DFT results

| Compound | Symmetry | System | Functional | Remark | Result |
|---|---|---|---|---|---|
| AuInSn | I4mm, #107 | on the lattice of CuInSn | PBE+D3(BJ) | doubtful | density of states within about 0.2 eV of the Fermi level 0.438 states/eV per atom; mean Fermi velocity 11.02 10⁵ m/s |
| MoReSe4 | - | sheet | DFT (PBE) | - | density of states within about 0.2 eV of the Fermi level 0.480 states/eV per atom |
| FeB₄ | Pnnm, #58 | at 2.5 GPa | DFT (PBEsol) | - | density of states within about 0.2 eV of the Fermi level 0.328 states/eV per atom |
| Mn₅Co₄Pd | P4/mmm, #123 | - | DFT (PBE) | - | density of states within about 0.2 eV of the Fermi level 0.746 states/eV per atom; spin polarisation near the Fermi level 69.31 %; largest spin moment on one atom 3.335 μB |
| Ti3VSi4 | Pmmm | +1.5% biaxial strain in the (010) plane | optB86b-vdW | doubtful: the average over energy may be far from the value at the Fermi level itself, and can even change the other way | density of states within about 0.2 eV of the Fermi level 0.691 states/eV per atom |
| SnSiTe | P4/nmm, #129 | +1.6% biaxial strain in the (001) plane | LAK | - | density of states within about 0.2 eV of the Fermi level 0.367 states/eV per atom |
| Ti | P6/mmm | - | SCAN | - | density of states within about 0.2 eV of the Fermi level 0.820 states/eV per atom; mean Fermi velocity 2.302 10⁵ m/s |
| MoReTe₄ | P6̄m2, #187 | - | PBE+D3(BJ) | - | density of states within about 0.2 eV of the Fermi level 0.564 states/eV per atom; spin polarisation near the Fermi level 24.33 %; largest spin moment on one atom 0.491 μB |
| CuGaO2 | R3m | at 3 GPa | DFT (PBE) | - | density of states within about 0.2 eV of the Fermi level 0.377 states/eV per atom; mean Fermi velocity 1.714 10⁵ m/s |
| HfNiGe2Si2 | F222 | - | DFT (LDA) | - | density of states within about 0.2 eV of the Fermi level 0.571 states/eV per atom |
| InBP2 | R3m | - | DFT (LDA) | - | density of states within about 0.2 eV of the Fermi level 0.089 states/eV per atom |
| CrTiHfN3 | Imm2 | - | DFT (PBEsol) | - | density of states within about 0.2 eV of the Fermi level 0.349 states/eV per atom; spin polarisation near the Fermi level -17.91 %; largest spin moment on one atom 1.935 μB |
| Sr₂TiNbO₆ | P4/mmm, #123 | - | DFT (r2SCAN) | - | density of states within about 0.2 eV of the Fermi level 0.198 states/eV per atom |
| TaNb | P4/nmm | - | revPBE | - | density of states within about 0.2 eV of the Fermi level 1.478 states/eV per atom |
| Ti₂W₃CN₄ | P3m1, #156 | -1.5% biaxial strain in the (0001) plane | revPBE | - | density of states within about 0.2 eV of the Fermi level 0.383 states/eV per atom |
| AuZn₂ | I4/mmm, #139 | +1.5% uniaxial strain along [110] | DFT (PBEsol) | - | density of states within about 0.2 eV of the Fermi level 0.264 states/eV per atom; mean Fermi velocity 11.93 10⁵ m/s; uniaxial stress, positive in tension 1.545 GPa |
| Pb2Si3Ge5 | I-4m2 | - | rev-vdW-DF2 | - | density of states within about 0.2 eV of the Fermi level 0.094 states/eV per atom; shear modulus (Hill average) 30.90 GPa; Young's modulus (Hill average) 77.31 GPa; elastic constant C11 97.63 GPa; elastic constant C12 25.80 GPa; elastic constant C13 34.50 GPa |
| ZrWN₂ | R3̄m, #166 | - | DFT (LDA) | - | density of states within about 0.2 eV of the Fermi level 0.454 states/eV per atom; mean Fermi velocity 6.192 10⁵ m/s |
| NbWS4 | P-6m2 | +1.6% biaxial strain in the (0001) plane | GFN1-xTB (tight binding) | - | density of states within about 0.2 eV of the Fermi level 0.774 states/eV per atom; energy relative to the unstrained cell 5.298 meV/atom; mean in-plane stress, positive in tension 2.880 GPa |
| AgCu₂Sn | R3m, #160 | at 8 GPa | DFT (r2SCAN) | - | density of states within about 0.2 eV of the Fermi level 0.201 states/eV per atom |
| D022 TaPd3 | I4/mmm | - | LAK | - | density of states within about 0.2 eV of the Fermi level 0.321 states/eV per atom; mean Fermi velocity 5.856 10⁵ m/s |
| MnFeNi6 | P4/mmm | - | DFT (PBEsol) | - | density of states within about 0.2 eV of the Fermi level 0.739 states/eV per atom; spin polarisation near the Fermi level -37.78 %; largest spin moment on one atom 3.277 μB |
| Ge₂SeCTe₅ | P3m1, #156 | - | optB88-vdW | doubtful | density of states within about 0.2 eV of the Fermi level 0.189 states/eV per atom |
| MoSnS₄ | - | nanosheet, on the lattice of VSnS4 | BLYP | - | density of states within about 0.2 eV of the Fermi level 0.395 states/eV per atom |